{"compound": "lone Al atom adsorbed on Cu(110) with both in-plane lattice constants expanded by 3%", "method": "transition-state theory on PBEsol with r2SCAN+rVV10's prefactor", "remark": "not checked against measurements; the adatom is metastable, as it's lower once it enters or rearranges the surface; the prefactor is assumed, and may be tenfold off", "exchange rate per path with a surface atom at 25 °C [s⁻¹]": 1.8e+09, "exchange rate per path with a surface atom at 100 °C [s⁻¹]": 8.1e+09, "exchange rate per path with a surface atom at 250 °C [s⁻¹]": 4.5e+10, "exchange rate per path with a surface atom at 400 °C [s⁻¹]": 1.2e+11}
{"compound": "adsorbed Ti monomer on compressively strained Au(111) (1.5%, biaxial)", "method": "transition-state theory on PBEsol with r2SCAN+rVV10's prefactor", "remark": "not checked against measurements; the adatom is metastable, as it's lower once it enters or rearranges the surface; the prefactor is assumed, and may be tenfold off", "exchange rate per path with a surface atom at 25 °C [s⁻¹]": 110000, "exchange rate per path with a surface atom at 100 °C [s⁻¹]": 3.5e+06, "exchange rate per path with a surface atom at 250 °C [s⁻¹]": 1.7e+08, "exchange rate per path with a surface atom at 400 °C [s⁻¹]": 1.5e+09}